Calculated properties

r²SCAN+rVV10 run on CsHo3Te5 [No. 62] finished: m*_DOS (electrons) = 0.69 m0, CB effective density of states at 300 K = 1.4e+19 cm⁻³, splitting between the lowest and second-lowest conduction bands = 0.00 eV, effective mass (holes) = 0.53 m0, density of states effective mass of holes = 0.65 m0, 300 K effective density of valence-band states NV = 1.3e+19 cm⁻³
r2SCAN run on Pr6Fe13As [No. 140] finished: formation energy per atom = -0.14 eV atom⁻¹
r²SCAN+rVV10 run on K4NaI5 [No. 166] finished: theoretical minimum vertical gap between the valence and conduction bands = 4.49 eV, theoretical band gap in the presence of spin-orbit coupling = 4.18 eV
r2SCAN run on B2 HfRu [Pm-3m] finished: DOS(EF) = 0.17 per eV per atom
r2SCAN run on URuSb2 [No. 129] finished: DOS(EF) = 0.68 per eV per atom
r2SCAN run on La2TaIr3Si4 [No. 115] finished: wavelength at the reflectance minimum = 510 nm, minimum reflectance of the dip = 42 %
r²SCAN+rVV10 run on Cs2AcBiS4 [P2/m] finished: average QTAIM atomic volume of Cs = 37.6 Å3, average QTAIM atomic volume of Bi = 23.4 Å3, average QTAIM atomic volume of Ac = 24.9 Å3, average QTAIM atomic volume of S = 33.8 Å3
r2SCAN run on VAsP [C2/m] finished: bulk modulus B = 146 GPa
r2SCAN run on ScNb2C2 [No. 15] (remark: metallic, and in good metals electrons carry most of the heat) finished: K/μ = 1.80, longitudinal wave speed cL = 7.29 km s⁻¹, transverse sound velocity = 4.12 km s⁻¹, Debye velocity = 4.58 km s⁻¹, Debye temperature (ΘD) = 569 K, minimum phonon thermal conductivity = 1.5 W/(m K)
HSE06 run on SrPbTeO6 [No. 163] finished: theoretical minimum vertical gap between the valence and conduction bands = 3.39 eV, theoretical band gap in the presence of spin-orbit coupling = 3.35 eV, theoretical min. direct gap (incl. SOC) = 3.40 eV
r2SCAN run on BaAg2GaF8 [P-1] finished: K/μ = 3.29, longitudinal wave speed cL = 3.42 km s⁻¹, transverse sound velocity = 1.59 km s⁻¹, Debye velocity = 1.79 km s⁻¹, Debye temperature (ΘD) = 216 K, minimum phonon thermal conductivity = 0.60 W/(m K)
r2SCAN run on La2Rh3Ir2B4 [Fmmm] finished: formation energy per atom = -0.80 eV atom⁻¹